PET-OMAD-S+D3(BJ) (machine-learned potential) run on Ti4AlN3 in P63/mmc, +1% biaxial strain in the (0001) plane finished: strain energy = 2.531 meV/atom, ⟨σ∥⟩ (tension positive) = 3.721 GPa